Simulation summary

At the r2SCAN level, vacancy-mediated Sb diffusion in RuTi (space group Pm-3m) (on Ru's site, paired with a vacancy of Ru) (remark: this method missed its lab check; a structure wasn't relaxed in its final electronic state; an upper bound) shows an extrinsic diffusion activation energy (fixed vacancy concentration) of 4.00 eV.
At the r2SCAN level, Rh migration by the vacancy mechanism in ZrC (space group Fm-3m) (on C's site, paired with a vacancy of C) (remark: this method missed its lab check) shows an extrinsic diffusion activation energy (fixed vacancy concentration) of 2.48 eV.
According to PBEsol on r2SCAN geometries, vacancy-mediated Ta diffusion in ScAl (space group Pm-3m) (on Sc's site, paired with a vacancy of Sc) (remark: the same calculation in r2SCAN missed its lab check) has an extrinsic diffusion activation energy (fixed vacancy concentration) of 1.63 eV.
According to PBEsol on r2SCAN geometries, V migration by the vacancy mechanism in HfN (space group Fm-3m) (on Hf's site, paired with a vacancy of Hf) (remark: the same calculation in r2SCAN missed its lab check) has an extrinsic diffusion activation energy (fixed vacancy concentration) of 3.72 eV.
According to PBEsol on r2SCAN geometries, Os migration by the vacancy mechanism in TaN (space group P-6m2) (on N's site, paired with a vacancy of N) (remark: the same calculation in r2SCAN missed its lab check; may not be converged with the cell's size) has an extrinsic diffusion activation energy (fixed vacancy concentration) of 1.31 eV.
According to PBEsol on r2SCAN geometries, Au migration by the vacancy mechanism in NbC (space group Fm-3m) (on Nb's site, paired with a vacancy of Nb) (remark: the same calculation in r2SCAN missed its lab check; the ideal crystal is unstable in this method; an upper bound) has an extrinsic diffusion activation energy (fixed vacancy concentration) of 2.34 eV.
According to r2SCAN, vacancy-mediated Cr diffusion in ZrSi<sub>2</sub> (space group Cmcm) (on Zr's site, paired with a vacancy of Zr, axes c < a < b) (remark: this method missed its lab check; may not be converged with the cell's size; an upper bound) has an extrinsic diffusion activation energy (fixed vacancy concentration) of 3.99 eV.
At the optB86b-vdW on r2SCAN geometries level, In migration by the vacancy mechanism in RhAl (space group Pm-3m) (on Al's site, paired with a vacancy of Al) (remark: the same calculation in r2SCAN missed its lab check) shows an extrinsic diffusion activation energy (fixed vacancy concentration) of 1.87 eV.
At the r2SCAN level, Ge migration by the vacancy mechanism in RuAl (space group Pm-3m) (starting from Ge on Ru's site and a vacancy of Ru, whose lowest pair has Ge moved to Al's site) (remark: this method missed its lab check; an upper bound) shows an extrinsic diffusion activation energy (fixed vacancy concentration) of 1.66 eV.
According to RPBE on r2SCAN geometries, vacancy-mediated Ge diffusion in MoP (space group P-6m2) (on P's site, paired with a vacancy of P) (remark: the same calculation in r2SCAN missed its lab check) has an extrinsic diffusion activation energy (fixed vacancy concentration) of 1.79 eV.
According to RPBE on r2SCAN geometries, vacancy-mediated Bi diffusion in MoC (space group P-6m2) (on Mo's site, paired with a vacancy of Mo) (remark: the same calculation in r2SCAN missed its lab check) has an extrinsic diffusion activation energy (fixed vacancy concentration) of 2.10 eV.
According to RPBE on r2SCAN geometries, vacancy-mediated Cr diffusion in RuSi (space group Pm-3m) (on Si's site, paired with a vacancy of Si) (remark: the same calculation in r2SCAN missed its lab check) has an extrinsic diffusion activation energy (fixed vacancy concentration) of 3.48 eV.
According to RPBE on r2SCAN geometries, vacancy-mediated Zn diffusion in RhSi (space group Pnma) (on Si's site, paired with a vacancy of Si, axes b < a < c) (remark: the same calculation in r2SCAN missed its lab check) has an extrinsic diffusion activation energy (fixed vacancy concentration) of 0.59 eV.
At the PBEsol on r2SCAN geometries level, vacancy-mediated Be diffusion in NbB<sub>2</sub> (space group P6/mmm) (on Nb's site, paired with a vacancy of Nb) (remark: the same calculation in r2SCAN missed its lab check) shows an extrinsic diffusion activation energy (fixed vacancy concentration) of 5.08 eV.
According to PBEsol on r2SCAN geometries, Pd migration by the vacancy mechanism in NbSi2 (space group P6222) (on Si's site, paired with a vacancy of Si) (remark: the same calculation in r2SCAN missed its lab check) has an extrinsic diffusion activation energy (fixed vacancy concentration) of 0.65 eV.
At the RPBE on r2SCAN geometries level, migration of the Ir<sub>Ti</sub>–V<sub>Ti</sub> pair in Ti<sub>2</sub>CN (space group I4<sub>1</sub>/amd) (an ordered alloy) (remark: the same calculation in r2SCAN missed its lab check) shows an extrinsic diffusion activation energy (fixed vacancy concentration) of 3.39 eV.